First-principles data

Compound, Symmetry, System, Functional, Calculated band gap [eV], observed
zinc-blende aluminium antimonide, -, -, PBEsol, 1.13, "band gap = 1.6 eV (zincblende, 0 K)"
ordered Si0.5Sn0.5, "P63mc, No. 186", "(11-20) face, H-passivated thin film, t = 4.2 Å", HSE06, 3.40, -